Calculated properties

* In on Al's site near the interface of amorphous Al2O3 on amorphous In3GaZn2O8, 1.1 Å into the amorphous Al2O3 from interface 2, at a site bonded to 4 O: HSE06 (remark: one site in one model) net spin polarization N↑ − N↓ in charge state 0 0.00 μ_B, shortest bond distance from the In atom, to a neighbouring O, charge state 0 2.054 angstrom, IAO charge of the In atom, charge state 0 1.26 e
* As-vacancy defect near the interface between HfO$_2$ and GaAs(110), IF 1, upper (110) GaAs face against HfO$_2$, depth 7.1 Å in GaAs, NN: 4 Ga: HSE06 (remark: one site in one model) net spin polarization N↑ − N↓ in charge state +2 1 μ_B, shortest Ga-Ga distance across the vacancy in charge state +2 4.34 angstrom, largest atomic Hirshfeld spin population, on Ga, charge state +2 0.18 μ_B
* copper interstitial near the heterointerface of an amorphous Al$_2$O$_3$ film on amorphous InGaZnO$_4$, on the a-InGaZnO$_4$ side, 1.2 Å from interface 1, bonds to O: 4 at charge +3, 3 at charge +1: HSE06 (remark: one site in one model) net spin polarization N↑ − N↓ in charge state +3 0.00 μ_B, shortest bond distance from the Cu atom, to a neighbouring O, charge state +3 1.800 angstrom, IAO charge of the Cu atom, charge state +3 1.40 e
* N on O's site with added F near the interface of amorphous HfO2 on amorphous In2O3, 5.5 Å into the amorphous In2O3 from interface 1: HSE06 (remark: one site in one model) net spin polarization N↑ − N↓ in charge state +4 0.00 μ_B
* N-vacancy defect near the interface between SiO$_2$ and GaN(1$\bar{1}$00), at a depth of 0.5 Å in the GaN from interface 1, with 3 Ga + 1 Si as nearest neighbors: HSE06 (remark: one site in one model; the defect moves or rebonds away from this site) net spin polarization N↑ − N↓ in charge state +3 0.00 μ_B, shortest Ga-Ga distance across the vacancy in charge state +3 3.17 angstrom
* an O vacancy near the interface of HfSiO4 on Si(001), 7.4 Å into the amorphous HfSiO4 from interface 2, the lower (001) face of Si against HfSiO4, at a site bonded to 1 Hf + 1 Si: HSE06 (remark: one site in one model) net spin polarization N↑ − N↓ in charge state 0 0.00 μ_B, shortest Si-Hf distance across the vacancy in charge state 0 2.95 angstrom
* O vacancy with 2 N in place of 2 O beside it near the interface of monoclinic HfO2(001) on amorphous SiO2, z = 0.7 Å into m-HfO$_2$, with z = 0 at interface 1: HSE06 (remark: one site in one model; involves a charge at which two N have bonded as N2 or its anion; the defect moves or rebonds away from this site) net spin polarization N↑ − N↓ in charge state +6 0.00 μ_B
* In-site As near the HfO$_2$/InAs(001) interface with indium-terminated InAs, 3.5 Å into the InAs from interface 2, the lower cation-terminated (001) face of InAs against HfO2, at a site bonded to 4 As: HSE06 (remark: one site in one model) net spin polarization N↑ − N↓ in charge state 0 0.00 μ_B, d(As–As), shortest bond of the As atom, q = 0 2.551 angstrom, IAO charge of the As atom, charge state 0 0.23 e